Calculations on LaLiTe2 (R-3m) with PBEsol (remark: without LO-TO splitting) yield a highest optical phonon frequency at Γ of 206 cm^-1.
Calculations on HfSe3TeZr (P3m1) with r2SCAN+rVV10 (remark: without LO-TO splitting) yield a highest optical phonon frequency at Γ of 255 cm^-1.